Computed values

ZrNbTe4 [C2/m] by r2SCAN+D3(BJ) → mean interlayer spacing ⟨d⟩ 6.771 angstrom
CaMgVO4F [C2/c], silver replacing calcium (Ag_Ca), 1 out of 4 by M05 → calculated largest energy gap near the Fermi level 3.019 eV, calculated ε(lowest unoccupied) − ε(highest occupied) 2.920 eV, total spin moment m_s of the cell 1 μB, largest atomic spin magnetic moment 0.512 μB
Zr3NbS8 [R-3m], sheet, 2 layers by rVV10 → energy of cleavage 0.4 J/m2
In4Sn4BiSb3 [P-43m] by HSE06 (remark: doubtful) → density of states N(E) averaged over approximately E_F ± 0.4 eV 0.235 states/eV per atom